DFT results

La4OsSi5O18 in No. 1 / DFT-HSE06 / calculated band gap: 2.73 eV